Task: estimate the PBEsol on r²SCAN+rVV10 geometries result for a free-standing HfO$_2$ slab (parent phase: polar orthorhombic Pca21, orientation: (011), cation layers: 4) (polar direction c, 37 Å² surface cell with 1 H⁺ attached to the negative face and 1 OH⁻ to the positive face) (remark: not checked against measurements; sensitive to the arrangement of H).
Answer: vacuum level (VL) offset of the +P face with respect to the −P face 1.04 eV

Q: What does LDA on r²SCAN+rVV10 geometries give for a free-standing Hf$_{0.5}$Zr$_{0.5}$O$_2$ slab (parent phase: polar orthorhombic Pca21, orientation: (011), cation layers: 8) (polar axis c, Hf and Zr in alternate planes, in-plane lattice relaxed, with areas as cut, with 1 × (OH⁻ added on the positive face and H⁺ added on the negative face) per 37 Å² cell) (remark: not checked against measurements; sensitive to the arrangement of H)?
A: The vacuum level (VL) offset of the +P face with respect to the −P face is 0.83 eV.